Calculations on SrCu2S2 (P-3m1) with rSCAN (remark: doubtful: it includes the strain energy of another functional's geometry) yield a formation energy of -1.08 eV/atom. Calculations on aluminium tetraoxycarbide (Cmc2_1) ([010] axis strained uniaxially by +1%) with PBEsol yield a lowest optical phonon at the zone centre (negative if imaginary) of 149.2 cm⁻¹, a mean electronic relative permittivity of 3.353 and a long-wavelength refractive index (mean over directions) of 1.831. As measured, unstrained Al4CO4 (orthorhombic) has a refractive index of 2.01 (at 589 nm, greatest principal value). Calculations on aluminium (Fm-3m) with HSE06 yield a density of states within about 0.2 eV of the Fermi level of 0.349 states/eV per atom and a mean Fermi velocity of 15.95 10⁵ m/s. Calculations on Cd3Zn2Te5 (Imm2) with LDA yield a formation energy of -0.38 eV/atom. Calculations on Mn2Co3Al (Cmmm) ((100) biaxial strain, ε = +1.5%) with HSE06 yield a density of states within about 0.2 eV of the Fermi level of 0.417 states/eV per atom, a spin polarisation near the Fermi level of -32.36 %, a largest spin moment on one atom of 3.934 μB, an energy relative to the unstrained cell of 3.659 meV/atom and a mean in-plane stress, positive in tension of 2.493 GPa. Calculations on delta-Pd2Al3 (P-3m1) with PBEsol yield a volume of 15.8 Å³/atom. Calculations on Te4Sb3AsCl4 (Cm) with r2SCAN+D3(BJ) (remark: without LO-TO splitting) yield a highest zone-center phonon of 217 cm-1. Calculations on ordered Ta0.5Nb0.5 (Fd-3m) with r2SCAN yield a formation energy of 0.01 eV/atom. With r2SCAN, we obtain for ordered Si0.5Ge0.25Sn0.25 (R3m) ((0001) biaxial strain, ε = +2.4%) a volume of 25.1 Å³/atom. Calculations on Ra2TlTaO6 (Fm-3m) with PBEsol yield a Poisson's ratio (Hill average) of 0.300, a longitudinal speed of sound in a polycrystal of 4.684 km/s, a transverse speed of sound in a polycrystal of 2.503 km/s and an elastic Debye temperature of 335.9 K. Calculations on Zr2PdCu (P4/mmm) with MACE-MPA-0 (machine-learned potential) yield a formation energy of -0.35 eV/atom. With r2SCAN, we obtain for ordered BeMgSe1.5Te0.5 (R3m) ([1-100] axis strained uniaxially by +2%) a theoretical smallest direct gap of 1.668 eV. With GAM, we obtain for Ti6Ga2C (P-62m) a density of states within about 0.2 eV of the Fermi level of 0.625 states/eV per atom. With PBE0, we obtain for ordered AlP0.25As0.75 (P-4m2) ((001) in-plane biaxial strain of +3%, no out-of-plane cell relaxation) a theoretical smallest direct gap of 2.817 eV. Calculations on ordered Ba0.5Sr0.5Si4O9 (P312) with PBEsol yield a volume of 12.1 Å³/atom. With PBEsol, we obtain for ordered Mg0.25Cd0.25Zn0.5S (I-42m) a long-wavelength refractive index (mean over directions) of 2.364. With PBEsol, we obtain for Zr3MoPd2Si3 (Amm2) (remark: without LO-TO splitting) a highest zone-center phonon of 364 cm-1. Calculations on SnGeSi6 (Pm) with r2SCAN (remark: without LO-TO splitting) yield a highest zone-center phonon of 499 cm-1. With r2SCAN+SOC, we obtain for Sr4Zn (I4/m) (remark: doubtful: it includes the strain energy of another functional's geometry) a formation energy of -0.05 eV/atom. Calculations on Y2AlSi2 (Immm) with OFR2 yield a formation energy of -0.77 eV/atom. With PET-OMat-S (machine-learned potential), we obtain for VFe4AlSi2 (R-3m) a lowest optical phonon at the zone centre (negative if imaginary) of 196.2 cm⁻¹. With PBEsol, we obtain for Zr6Ga2FeN3 (C2/m) a formation energy of -1.10 eV/atom. With vdW-DF3-opt1, we obtain for CdSn4S5 (I4) a formation energy of -0.59 eV/atom. Calculations on V2Pt3Zn (P4/mmm) ([001] axis strained uniaxially by +1.5%) with r2SCAN (remark: without LO-TO splitting) yield a highest zone-center phonon of 303 cm-1.